DFT results

At the r2SCAN+rVV10 level, the reaction Si-H* + BuSH → Si-SBu* + H2 (BuSH = butanethiol) on Si(100)-2×1:H, with a single H on every dimer atom (A = 1.18 nm² per cell) shows a product-state length of the newly formed S–Si bond of 2.14 angstrom.